Crystal; System; Method; Remark; log10 of the site-normalized backward rate constant in s⁻¹ at unit coverages, 300 °C
MoO₂(NH)Cl(ad) → MoO₂NCl(ad) + H(ad) on β-Mo₂N(001) (Mo/N-terminated); -; harmonic transition-state theory on RPBE//rev-vdW-DF2; -; 3.9
reaction Co(CH3C(O)CHC(CH2)O)(acac)2* → Co(acac)2* + CH3C(O)CHC(CH2)O* on Si-terminated CoSi2(111); acac: acetylacetonate; harmonic transition-state theory on optB88-vdW//rev-vdW-DF2; "the same calculation in rev-vdW-DF2 missed its lab check on barriers; no saddle, as the path falls straight to the products"; 9.5